Task: estimate the PET-MAD-S 1.6 (machine-learned potential) result for Ca₃Ag₃P₂As in P6̄2m.
Answer: polycrystalline shear modulus in the Voigt-Reuss-Hill approximation 41.73 GPa, Young's modulus (Voigt–Reuss–Hill average) 104.1 GPa, c11 119.6 GPa, c12 39.67 GPa, c13 43.42 GPa and c33 128.1 GPa

Q: What does r²SCAN+rVV10 give for an isolated sheet of InTe in P6₃/mmc (layer number N = 1)?
A: The ionisation energy is 5.70 eV.

Task: estimate the Stillinger-Weber (force field) result for HgZnS2 in P3m1.
Answer: cell volume per atom 22.3 Å³ per atom

Q: What does r2SCAN give for a (100) slab of KHg₂ in Imma (thickness t = 5.1 Å) (remark: doubtful)?
A: The average DOS within approximately ±0.2 eV of the Fermi level is 0.420 states/eV per atom.

Q: What does rev-vdW-DF2 give for Ge2Al2S5 in P-3m1?
A: The cell volume per atom is 19.0 Å³ per atom.

Task: estimate the LDA result for a (100) slab of InBAlAs₃ in Imm2 (thickness t = 5.7 Å).
Answer: WF 4.85 eV

Q: What does PET-OMAD-S (machine-learned potential) give for a (010) slab of MoP₂ in Cmc2₁ (thickness t = 11.1 Å)?
A: The surface energy is 1.45 J m⁻².

Q: What does LDA give for Hf2Nb4C5 in C2?
A: The calculated band gap is 0.00 eV.